| compound | space group | system | theory | elastic constant C44 [GPa] | energy relative to the unstrained cell [meV/atom] | uniaxial stress, positive in tension [GPa] |
|---|---|---|---|---|---|---|
| ZrSiC2 | R3m, rhombohedral | uniaxially strained by +1.5% along [0001] | PBEsol | -21.19 | 2.815 | 4.664 |